Calculated properties

With DFT-HSE06, we obtain for C3HF6KO4S2 (C2/c, no. 15) a computed E_gap of 6.6 eV.

Calculations on Ta3H2 (C2/m, no. 12) with DFT-r2SCAN yield a shortest Ta–H bond length of 1.92 Å.

With r2SCAN+rVV10, we obtain for TlSn2Cl6 (C2/m) an ε″ (interband, 0.5 eV) of 0.00, an ε″ (interband, 0.75 eV) of 0.00, an ε″ (interband, 1 eV) of 0.00, an ε″ (interband, 1.25 eV) of 0.05, an ε″ (interband, 1.5 eV) of 0.22 and an ε″ (interband, 2 eV) of 0.04.

Calculations on NpCuO4 (P21/c, no. 14) with DFT-r2SCAN yield a shortest Np–O bond length of 1.88 Å and a shortest Cu–O bond length of 1.92 Å.

With DFT-r2SCAN, we obtain for SrAgGaF6 (P-31c) an EFG tensor eigenvalue V_zz for Ga of 1.73 ×10²¹ V/m², an EFG asymmetry parameter η at the Ga site of 0.00, a magnitude of C_Q(Ga) of 7.14 MHz, a highest NQR transition frequency for Ga of 3.57 MHz, an EFG tensor eigenvalue V_zz for F of 8.67 ×10²¹ V/m² and an EFG asymmetry parameter η at the F site of 0.36.

Calculations on C13H17NO3SSe2 (P-1) with r2SCAN+rVV10 yield an EFG tensor eigenvalue V_zz for N of -10.4 ×10²¹ V/m², an EFG asymmetry parameter η at the N site of 0.31, a magnitude of C_Q(N) of 5.14 MHz, a highest NQR transition frequency for N of 4.26 MHz, an EFG tensor eigenvalue V_zz for S of 3.34 ×10²¹ V/m² and an EFG asymmetry parameter η at the S site of 0.44.

Calculations on Mn3Cr2SbP6O24 (P1, no. 1) with r2SCAN+U yield an electron mass 6° off the [11−1] direction of 2.4 m_e and an electron mass 9° off the [1−11] direction of 5.5 m_e.

With r2SCAN+rVV10, we obtain for PtLa2Te (R-3m, no. 166) a ΔE_f of -1.5 eV per atom.